Simulation summary

Crystal  Case  Functional  Remark  Length of the N–H bond [Å]  Length of the N–Si bond [Å]  d(N–Hf_ads) [Å]  d(H···N) of the donated H-bond [Å]
non-crystalline Si3N4 functionalized with NH2 at 4.3 groups/nm² and NH at 4.3 groups/nm²  surface N atom (bonded to 2 H and Si, and to Hf of the adsorbate; donating an H bond to N; level with the adsorbate-free surface's top heavy atom) beside the adsorbed product of the step N-H* + HfCl4 → N-HfCl3* + HCl, areal coverage of 0.86 per square nanometer  r²SCAN+rVV10  one small patch, and a learned potential made the glass; the surface is metastable, as it has a lower form; the product may have lower forms  1.02  1.77  2.37  2.31